DFT results

Task: estimate the r2SCAN with HSE06 band edges result for Cu on Y's site in cubic Y2O3 (Ia-3) (on the 8a site with 6 O neighbours at a mean 2.28 Å, in the growth that favours it most, with chemical potentials relative to the elements of -0.48 eV for Cu and -8.04 eV for Y) (remark: not checked against measurements).
Answer: formation energy (charge +2, Fermi level at VBM) 0.70 eV, formation energy (charge +1, Fermi level at VBM) 1.25 eV, formation energy (charge 0, Fermi level at VBM) 2.16 eV, formation energy (charge -1, Fermi level at VBM) 4.33 eV, formation energy (charge -2, Fermi level at VBM) 7.67 eV and formation energy (charge -3, Fermi level at VBM) 13.77 eV

Q: What does HSE06 on r2SCAN geometries give for an O atom (bonded to 2 In and 1 Ga; 3.63 Å from the defect) at an O vacancy (charge +2; the missing O was bonded to 2 In and 1 Zn; nearest metals In at 2.5 Å, Zn at 2.6 Å, In at 2.7 Å, Ga at 3.3 Å and Ga at 3.6 Å) in underdense amorphous InGaZnO$_4$ of density 4.75 g/cm³ (remark: such values missed their lab check; a learned potential made the glass; the structure isn't a minimum in HSE06; includes a lasting rearrangement of the glass)?
A: The nuclear quadrupole coupling constant C_Q of ¹⁷O is -6.07 MHz.

Task: estimate the r2SCAN-D4//ωB97X-D3(BJ) result for the gas-phase dissociative ionization e⁻ + ScCl → Sc⁺ + Cl + 2 e⁻ (remark: not checked against measurements; a ground state's spin is unsure; an electronic state is unsure).
Answer: thermochemical threshold E$_{th}$(0 K) 11.08 eV

Task: estimate the scalar-relativistic MP2 result for a free pair of neutral titanium and vanadium atoms (lowest state identified, spin-unrestricted SCF) (remark: unlike r2SCAN's).
Answer: N$_α$ − N$_β$ at R = 1.3 Å 3

Task: estimate the CCSD(T)//ωB97X-D3(BJ) result for the gas-phase reaction H2O + cyclo[OSiH2OSiH2OSiH2] → HOSiH2OSiH2OSiH2OH (second reactant: a molecular model of a siloxane ring of three Si; surface modeled: silica) (remark: not checked against measurements).
Answer: 298 K reaction enthalpy -18.4 kJ/mol

Task: estimate the r2SCAN+rVV10 result for WCl$_5$ on α-cristobalite SiO$_2$(101) with 4.9 single silanols per nm² (molecular adsorbate, areal density 0.61 nm⁻²).
Answer: min. d(W–O), adsorbate W to surface O 2.24 Å, shortest hydrogen bond donated by surface O-H groups, H···Cl distance 2.45 Å and largest change in W-Cl bond length on adsorption 0.060 Å

Q: What does r2SCAN ΔSCF on r2SCAN+rVV10 geometries give for a surface O atom (bonded to Al, and to Ta of the adsorbate; level with the adsorbate-free surface's top heavy atom) beside intact adsorbed TaCl5 on amorphous Al$_2$O$_3$ surface with OH at an areal density of 7.2 nm⁻² (surface concentration Γ = 0.90 nm⁻²) (remark: its lab check passed, but had no case like this; one small patch, and a learned potential made the glass; the surface is metastable, as it has a lower form; a bond of the surface opens)?
A: The O 1s core-electron binding energy (CEBE) from the adsorbate-free substrate's vacuum level on a scale anchored to one measured line is 535.30 eV, the XPS chemical shift of O 1s from the substrate component is -0.73 eV, the initial-state contribution to the O 1s core-level shift relative to the substrate peak is -0.04 eV and the final-state contribution to the O 1s core-level shift relative to the substrate peak is -0.69 eV.

Q: What does optB86b-vdW on r2SCAN geometries give for titanium at a substitutional site ($\mathrm{Ti_{W}}$) in W (Im$\bar{3}$m) (remark: not checked against measurements)?
A: The dissolution energy of Ti, referenced to bulk Ti is -0.88 eV.